## Ga1 Pd1 Y2(110) slab (P4/mmm), thickness t = 12.4 Å
GGA-PBEsol results
remark: doubtful
density of states within about 0.2 eV of the Fermi energy: 0.667 states/eV per atom

## Ge1 Sn1 (P6₃/mmc)
optB88-vdW results
density of states within about 0.2 eV of the Fermi energy: 0.034 states/eV per atom

## Ir6 Mg5 Ti1, thin (001)-oriented layer, approx. thickness: 13 Å, orientation: {110} (parent cubic basis)
HSE results
density of states within about 0.2 eV of the Fermi energy: 0.298 states/eV per atom

## Al2 B2 Fe3(110) slab (Cmmm), thickness t = 11.4 Å
GGA-PBEsol results
density of states within about 0.2 eV of the Fermi energy: 0.702 states/eV per atom
spin polarization near the Fermi level: -4.08 %
highest spin moment of any atom: 1.541 Bohr magnetons

## In6 Mg2 Sr1(100) slab (Immm), thickness t = 6.7 Å
HSE results
remark: doubtful: the cells may differ in a second way, such as a distortion that only some of them made, so their differences needn't come from the stated change
density of states within about 0.2 eV of the Fermi energy: 0.425 states/eV per atom

## Al4 Pt2 Rh1 Ru1 (P4mm)
mBEEF results
density of states within about 0.2 eV of the Fermi energy: 0.256 states/eV per atom

## Ca3Pt4Si2 (C2/m), (010) surface, 8.5 Å film
r2SCAN+SOC results
density of states within about 0.2 eV of the Fermi energy: 0.462 states/eV per atom

## As1 S2 Y3(112̄0) slab (P3̄m1), thickness t = 9.8 Å
r2SCAN+SOC results
density of states within about 0.2 eV of the Fermi energy: 0.543 states/eV per atom

## Co2 Nb2 Rh1 (P4/mbm)
GGA-PBEsol results
density of states within about 0.2 eV of the Fermi energy: 0.808 states/eV per atom
G_Hill: 98.26 GPa
polycrystalline Young's modulus (Hill): 260.0 GPa
c11: 361.1 GPa
c12: 189.8 GPa
c13: 190.7 GPa

## Al2 Co3 Nb1(101) slab (P4/mmm), thickness t = 10.6 Å
DFT-LDA results
density of states within about 0.2 eV of the Fermi energy: 0.718 states/eV per atom

## C1 O2 Zr6 (P3̄1m)
N12 results
density of states within about 0.2 eV of the Fermi energy: 0.914 states/eV per atom

## TaNb7 (I4/mmm), (100) surface, 6.9 Å film
r2SCAN+SOC results
remark: doubtful
density of states within about 0.2 eV of the Fermi energy: 1.195 states/eV per atom

## C4 Ti1 V1 Zr2(112̄0) slab (R3m), thickness t = 4.7 Å
HSE results
density of states within about 0.2 eV of the Fermi energy: 0.250 states/eV per atom

## Ru1 Zr5 (C2/m)
GGA-PBEsol results
density of states within about 0.2 eV of the Fermi energy: 1.188 states/eV per atom
G_Hill: 47.07 GPa
polycrystalline Young's modulus (Hill): 123.9 GPa
Poisson's ratio (Voigt–Reuss–Hill average): 0.316
polycrystalline longitudinal sound velocity: 4.799 km/s
shear sound speed (polycrystalline): 2.490 km/s

## Mg2Ni3In (P63/mmc), (10-10) surface, 8.8 Å film
r²SCAN results
density of states within about 0.2 eV of the Fermi energy: 0.608 states/eV per atom

## Al3 Pt4 Zn1(100) slab (I4/mmm), thickness t = 8.0 Å
GGA-PBEsol results
remark: doubtful
density of states within about 0.2 eV of the Fermi energy: 0.283 states/eV per atom

## Al1 Co2 Fe2 (R3̄m)
GGA-PBEsol results
density of states within about 0.2 eV of the Fermi energy: 0.567 states/eV per atom
spin polarization near the Fermi level: -21.28 %
highest spin moment of any atom: 2.410 Bohr magnetons

## Au1 C2 Ti4 Zn1(112̄0) slab (P6̄m2), thickness t = 4.5 Å
HISS results
density of states within about 0.2 eV of the Fermi energy: 0.422 states/eV per atom

## Ir2 Rh3(010) slab (P2₁/m), thickness t = 5.7 Å
HSE results
remark: doubtful
density of states within about 0.2 eV of the Fermi energy: 1.008 states/eV per atom

## Mo2As3 (P21/m), (001) surface, 8.6 Å film
r²SCAN results
density of states within about 0.2 eV of the Fermi energy: 0.691 states/eV per atom

## Ag2CuSnSe4 (I-42m)
DFT-LDA results
density of states within about 0.2 eV of the Fermi energy: 0.539 states/eV per atom

## HfTiMoCo (F-43m), (110) surface, 4.4 Å film
GGA-PBEsol results
density of states within about 0.2 eV of the Fermi energy: 1.178 states/eV per atom

## InTeS2 (R-3m)
GGA-PBEsol results
density of states within about 0.2 eV of the Fermi energy: 0.331 states/eV per atom
Fermi-surface average of vF: 5.644 10⁵ m/s

## Al1 N1 Zr3(110) slab (Cmcm), thickness t = 6.4 Å
r²SCAN results
density of states within about 0.2 eV of the Fermi energy: 0.955 states/eV per atom

## Bi2 Rh2 Sr1 (P2₁/m)
GGA-PBEsol results
density of states within about 0.2 eV of the Fermi energy: 0.624 states/eV per atom

## Ru1 Si1 Ta1(010) slab (P2₁/m), thickness t = 7.4 Å
GGA-PBEsol results
density of states within about 0.2 eV of the Fermi energy: 0.768 states/eV per atom

## C12 Ca1 (P6/mmm), freestanding sheet, 1L
rev-vdW-DF2 results
density of states within about 0.2 eV of the Fermi energy: 0.192 states/eV per atom

## In3 Pt2, thin (0001)-oriented layer, ~11 Å thick, outermost In replaced by Ga
WC results
density of states within about 0.2 eV of the Fermi energy: 0.339 states/eV per atom

## Ge1 Mg1 Pd1 Pt1(110) slab (F4̄3m), thickness t = 6.6 Å
r²SCAN results
remark: doubtful
density of states within about 0.2 eV of the Fermi energy: 0.480 states/eV per atom

## Au1 Pd1 Pt1 Ti1(100) slab (I4̄m2), thickness t = 3.9 Å
r2SCAN+SOC results
density of states within about 0.2 eV of the Fermi energy: 0.860 states/eV per atom

## NpH2 (Fm-3m), (111) surface, 11.8 Å film
GGA-PBEsol results
remark: not the ground state
density of states within about 0.2 eV of the Fermi energy: 1.562 states/eV per atom
spin polarization near the Fermi level: 79.33 %
highest spin moment of any atom: 3.037 Bohr magnetons

## Hf4 Mo1 Pd1 (P4/mmm)
HSEsol results
density of states within about 0.2 eV of the Fermi energy: 1.039 states/eV per atom